{"compound": "InHfTaC", "space_group": "P-6m2", "method": "PET-MAD-S 1.6 (machine-learned potential)", "bulk modulus [GPa]": 125}
{"compound": "NbNiTe", "space_group": "P3m1", "method": "r²SCAN+rVV10", "bulk modulus [GPa]": 117}